Relaxed structures from a DFT study of B on Al's site next to a vacancy of N in AlN (P63mc)

They can include metastable forms, forms that only their symmetry keeps from distorting, and reference structures, such as a clean host or a free molecule. Many lattices were held, and may come from another functional. Learned potentials proposed many of the starting structures, and made any amorphous part.

A supercell with the defect (35 Al, 1 B and 35 N atoms, charge +1), relaxed in r2SCAN:
71
Lattice="-7.7678 -2.6908 -4.9789 7.7678 2.6908 -4.9789 4.6607 -8.0725 4.9789" pbc="T T T"
N -1.539 -0.886 -8.056
N 1.553 -0.902 -8.066
Al 0 -1.795 -7.461
N -1.574 -4.492 -5.593
N 1.522 -4.507 -5.568
N 4.631 -4.448 -5.578
N -3.116 -1.804 -5.589
N -0.024 -1.81 -5.566
N 4.726 0.679 -5.46
Al 1.547 -6.299 -4.967
Al 4.651 -6.266 -4.982
Al -3.115 -3.592 -4.973
Al -0.026 -3.602 -4.976
Al 3.057 -3.569 -5.017
Al -1.569 -0.902 -4.969
Al 1.554 -0.947 -5.018
Al 6.262 1.795 -4.963
B 5.07 -0.659 -4.793
N 4.732 -0.853 -3.31
N -4.672 -6.284 -3.091
N 1.555 -6.275 -3.07
N 4.666 -6.274 -3.081
N 7.796 -6.299 -3.052
N -1.561 -6.248 -3.052
N -3.15 -3.613 -3.069
N -0.029 -3.593 -3.065
N 3.109 -3.57 -3.115
N 6.215 -3.591 -3.067
N -1.565 -0.919 -3.057
N 1.576 -0.897 -3.117
N 7.777 -0.892 -3.081
Al 3.142 -1.774 -2.577
Al -3.113 -7.174 -2.5
Al -0.008 -7.158 -2.478
Al 3.11 -7.167 -2.481
Al 6.22 -7.179 -2.497
Al -4.696 -4.51 -2.473
Al -1.6 -4.452 -2.452
Al 1.544 -4.477 -2.503
Al 4.658 -4.485 -2.492
Al 7.773 -4.501 -2.478
Al -3.097 -1.851 -2.451
Al 0.014 -1.793 -2.5
Al 6.236 -1.802 -2.513
Al 9.315 -1.806 -2.49
Al 4.67 0.925 -2.509
N 3.133 -1.781 -0.66
N -1.554 -9.848 -0.59
N 3.101 -7.181 -0.58
N 6.239 -7.216 -0.598
N -0.038 -7.132 -0.573
N 1.535 -4.475 -0.6
N 4.661 -4.498 -0.59
N 7.777 -4.541 -0.572
N 10.865 -4.501 -0.591
N 0.03 -1.778 -0.6
N -1.712 -4.32 -0.483
Al -0.001 -8.952 0.007
Al 1.546 -6.27 0.005
Al 4.668 -6.297 0
Al 7.785 -6.347 0.03
Al -1.606 -6.231 0.028
Al 3.108 -3.578 -0.026
Al 6.216 -3.601 0.006
Al 0.021 -3.549 0.012
Al 1.583 -0.884 -0.022
N 1.55 -6.284 1.903
N 4.663 -6.284 1.901
N 7.771 -6.272 1.913
Al 3.101 -7.184 2.485
Al 6.217 -7.173 2.488

A supercell with the defect (35 Al, 1 B and 35 N atoms, charge +1), relaxed in HSE06:
71
Lattice="-7.7678 -2.6908 -4.9789 7.7678 2.6908 -4.9789 4.6607 -8.0725 4.9789" pbc="T T T"
N -1.539 -0.886 -8.056
N 1.553 -0.902 -8.066
Al 0.001 -1.795 -7.461
N -1.575 -4.492 -5.594
N 1.522 -4.507 -5.568
N 4.63 -4.447 -5.577
N -3.116 -1.804 -5.59
N -0.023 -1.809 -5.565
N 4.726 0.674 -5.458
Al 1.547 -6.3 -4.968
Al 4.651 -6.266 -4.982
Al -3.115 -3.592 -4.973
Al -0.026 -3.602 -4.976
Al 3.057 -3.57 -5.017
Al -1.569 -0.903 -4.97
Al 1.553 -0.946 -5.017
Al 6.263 1.794 -4.963
B 5.07 -0.659 -4.793
N 4.733 -0.853 -3.315
N -4.672 -6.283 -3.091
N 1.555 -6.275 -3.07
N 4.666 -6.274 -3.081
N 7.797 -6.299 -3.051
N -1.561 -6.248 -3.052
N -3.15 -3.614 -3.069
N -0.03 -3.593 -3.064
N 3.108 -3.569 -3.115
N 6.215 -3.591 -3.067
N -1.565 -0.92 -3.057
N 1.577 -0.897 -3.117
N 7.777 -0.892 -3.081
Al 3.143 -1.774 -2.576
Al -3.113 -7.174 -2.5
Al -0.008 -7.158 -2.478
Al 3.11 -7.167 -2.481
Al 6.221 -7.179 -2.498
Al -4.696 -4.509 -2.474
Al -1.601 -4.451 -2.451
Al 1.544 -4.476 -2.503
Al 4.658 -4.485 -2.492
Al 7.773 -4.5 -2.479
Al -3.097 -1.852 -2.45
Al 0.014 -1.793 -2.5
Al 6.236 -1.801 -2.514
Al 9.315 -1.806 -2.49
Al 4.67 0.924 -2.511
N 3.134 -1.781 -0.66
N -1.554 -9.847 -0.589
N 3.1 -7.181 -0.579
N 6.239 -7.217 -0.598
N -0.039 -7.131 -0.573
N 1.534 -4.475 -0.6
N 4.661 -4.498 -0.59
N 7.777 -4.542 -0.572
N 10.865 -4.502 -0.591
N 0.03 -1.778 -0.6
N -1.717 -4.317 -0.481
Al -0.001 -8.952 0.007
Al 1.545 -6.27 0.004
Al 4.668 -6.297 -0.001
Al 7.786 -6.349 0.03
Al -1.608 -6.23 0.029
Al 3.108 -3.579 -0.026
Al 6.216 -3.601 0.005
Al 0.02 -3.548 0.012
Al 1.583 -0.883 -0.022
N 1.55 -6.283 1.903
N 4.663 -6.284 1.901
N 7.771 -6.272 1.913
Al 3.101 -7.184 2.485
Al 6.217 -7.173 2.488

A supercell with the defect (35 Al, 1 B and 35 N atoms, charge +1), relaxed in PBEsol:
71
Lattice="-7.7678 -2.6908 -4.9789 7.7678 2.6908 -4.9789 4.6607 -8.0725 4.9789" pbc="T T T"
N -1.541 -0.888 -8.056
N 1.554 -0.904 -8.064
Al -0.001 -1.796 -7.462
N -1.576 -4.492 -5.593
N 1.524 -4.503 -5.567
N 4.629 -4.446 -5.578
N -3.116 -1.805 -5.588
N -0.02 -1.81 -5.565
N 4.721 0.67 -5.46
Al 1.548 -6.297 -4.968
Al 4.649 -6.265 -4.984
Al -3.116 -3.593 -4.969
Al -0.027 -3.602 -4.975
Al 3.059 -3.558 -5.02
Al 1.566 -0.95 -5.021
Al -1.567 -0.903 -4.969
Al 6.259 1.791 -4.966
B 5.061 -0.665 -4.796
N 4.728 -0.856 -3.317
N -4.672 -6.281 -3.088
N 1.556 -6.274 -3.07
N 4.665 -6.275 -3.081
N 7.798 -6.298 -3.051
N -1.56 -6.247 -3.052
N -3.151 -3.614 -3.066
N -0.03 -3.594 -3.064
N 3.11 -3.567 -3.115
N 6.214 -3.592 -3.067
N -1.565 -0.92 -3.056
N 1.579 -0.897 -3.119
N 7.774 -0.893 -3.082
Al 3.146 -1.772 -2.574
Al -3.113 -7.175 -2.502
Al -0.007 -7.159 -2.479
Al 3.11 -7.168 -2.482
Al 6.221 -7.179 -2.499
Al -4.694 -4.508 -2.459
Al 1.546 -4.475 -2.505
Al 4.656 -4.485 -2.492
Al 7.773 -4.499 -2.479
Al 0.017 -1.792 -2.502
Al 6.231 -1.801 -2.513
Al 9.314 -1.804 -2.49
Al 4.668 0.92 -2.51
Al -1.6 -4.452 -2.449
Al -3.096 -1.851 -2.448
N 3.134 -1.78 -0.66
N -1.554 -9.847 -0.588
N 3.101 -7.181 -0.579
N 6.242 -7.217 -0.599
N -0.039 -7.13 -0.572
N 1.533 -4.475 -0.601
N 4.66 -4.499 -0.588
N 7.778 -4.541 -0.572
N 10.864 -4.502 -0.592
N 0.029 -1.779 -0.601
N -1.723 -4.321 -0.482
Al 0 -8.951 0.007
Al 1.547 -6.269 0.003
Al 4.67 -6.299 -0.002
Al 7.789 -6.347 0.028
Al -1.607 -6.229 0.026
Al 0.016 -3.551 0.009
Al 3.107 -3.577 -0.025
Al 6.217 -3.601 0.005
Al 1.584 -0.885 -0.02
N 1.55 -6.283 1.903
N 4.663 -6.285 1.901
N 7.771 -6.271 1.914
Al 3.101 -7.184 2.483
Al 6.218 -7.173 2.488

A supercell with the defect (35 Al, 1 B and 35 N atoms, charge +1), relaxed in RPBE:
71
Lattice="-7.7678 -2.6908 -4.9789 7.7678 2.6908 -4.9789 4.6607 -8.0725 4.9789" pbc="T T T"
N -1.541 -0.889 -8.056
N 1.556 -0.904 -8.06
Al 0 -1.796 -7.462
N -1.577 -4.492 -5.592
N 1.524 -4.5 -5.567
N 4.628 -4.443 -5.578
N -3.115 -1.806 -5.587
N -0.016 -1.81 -5.564
N 4.717 0.67 -5.463
Al 1.548 -6.295 -4.968
Al 4.648 -6.263 -4.984
Al -3.117 -3.593 -4.966
Al -0.027 -3.602 -4.975
Al 3.058 -3.546 -5.026
Al 1.577 -0.957 -5.027
Al -1.565 -0.904 -4.969
Al 6.258 1.791 -4.967
B 5.058 -0.666 -4.797
N 4.724 -0.858 -3.316
N -4.673 -6.279 -3.085
N 1.556 -6.273 -3.07
N 4.666 -6.275 -3.081
N 7.798 -6.297 -3.052
N -1.56 -6.248 -3.053
N -3.154 -3.615 -3.063
N -0.031 -3.594 -3.063
N 3.109 -3.565 -3.119
N 6.214 -3.592 -3.066
N -1.565 -0.92 -3.056
N 1.581 -0.898 -3.122
N 7.773 -0.893 -3.083
Al 3.145 -1.772 -2.573
Al -3.113 -7.174 -2.502
Al -0.007 -7.158 -2.479
Al 3.111 -7.168 -2.482
Al 6.222 -7.178 -2.499
Al -1.601 -4.453 -2.45
Al 1.547 -4.474 -2.506
Al 4.655 -4.484 -2.493
Al 7.773 -4.499 -2.48
Al 0.018 -1.792 -2.504
Al 6.23 -1.801 -2.513
Al 9.313 -1.804 -2.49
Al 4.668 0.92 -2.509
Al -4.695 -4.508 -2.444
Al -3.097 -1.851 -2.45
N 3.133 -1.781 -0.66
N -1.554 -9.847 -0.588
N 3.102 -7.182 -0.579
N 6.245 -7.22 -0.598
N -0.039 -7.13 -0.573
N 1.534 -4.474 -0.601
N 4.659 -4.5 -0.588
N 7.778 -4.54 -0.572
N 10.863 -4.502 -0.592
N 0.03 -1.778 -0.602
N -1.725 -4.324 -0.484
Al 0 -8.951 0.006
Al 1.547 -6.269 0.002
Al 4.672 -6.301 -0.002
Al 7.789 -6.347 0.028
Al -1.607 -6.23 0.026
Al 0.015 -3.551 0.008
Al 3.107 -3.576 -0.022
Al 6.217 -3.601 0.005
Al 1.585 -0.885 -0.018
N 1.55 -6.282 1.903
N 4.664 -6.285 1.901
N 7.771 -6.271 1.914
Al 3.102 -7.184 2.483
Al 6.219 -7.175 2.487
